Calculated properties

Calculations on La$_{2}$NiCu$_{3}$As$_{4}$ in P$\bar{4}$m2, #115 with DFT-r2SCAN yield a band centre from the Fermi level (filled shells, Cu 3d) of -3.67 eV, an electrons per atom (filled shells, As 4s) of 1.6, a band centre from the Fermi level (filled shells, As 4s) of -11.56 eV, an electrons per atom (filled shells, As 4p) of 3.8 and a band centre from the Fermi level (filled shells, As 4p) of -3.92 eV.